CsCl-type RuSi (space group Pm-3m), (110) surface, 8.3 Å film by PET-OMAD-S (machine-learned potential) -> γ$_{surf}$ 1.80 J m⁻²
dhcp La(0001), 6.1 Å film by revPBE (remark: doubtful: it includes the strain energy of another functional's geometry) -> γ$_{surf}$ 0.61 J m⁻²
intermetallic Co$_{2}$Ag$_{2}$Al$_{3}$(010) (space group Cm, No. 8), 4.3 Å film by EAM (force field) -> γ$_{surf}$ 1.38 J m⁻²
titanium platinum silicide (TiPtSi$_{2}$) (space group Pmn2$_{1}$, No. 31), (100)-oriented surface, 7.1 Å film by PET-MAD-S 1.6 (machine-learned potential) -> γ$_{surf}$ 1.33 J m⁻²
tungsten germanide (WGe$_{2}$) (space group I4/mmm, No. 139), (110)-oriented surface, 14.0 Å film by PET-MAD-S 1.6 (machine-learned potential) -> γ$_{surf}$ 1.48 J m⁻²
GeO$_{4}$Sn(100) (space group P$\bar{4}$2$_{1}$m, No. 113), 9.2 Å film by LDA (remark: doubtful: it includes the strain energy of another functional's geometry) -> γ$_{surf}$ 1.49 J m⁻²
C54-Si$_{2}$Ti(001), 6.4 Å film by PBE -> γ$_{surf}$ 1.93 J m⁻²
intermetallic FePd(10$\bar{1}$0) (space group P6$_{3}$/mmc, No. 194), 7.0 Å film by PBEsol -> γ$_{surf}$ 1.77 J m⁻²